Calculated properties

1. Mg3Cu8Ga (space group No. 160): r2SCAN interband imaginary permittivity ε″ at 0.5 eV 154, interband imaginary permittivity ε″ at 0.75 eV 47, interband imaginary permittivity ε″ at 1 eV 17, interband imaginary permittivity ε″ at 1.25 eV 9.5, interband imaginary permittivity ε″ at 1.5 eV 7.7, interband imaginary permittivity ε″ at 2 eV 15
2. Sc4BSe3 (space group No. 65): r2SCAN interband imaginary permittivity ε″ at 0.5 eV 5.3, interband imaginary permittivity ε″ at 0.75 eV 2.2, interband imaginary permittivity ε″ at 1 eV 5.9, interband imaginary permittivity ε″ at 1.25 eV 10, interband imaginary permittivity ε″ at 1.5 eV 13, interband imaginary permittivity ε″ at 2 eV 8.4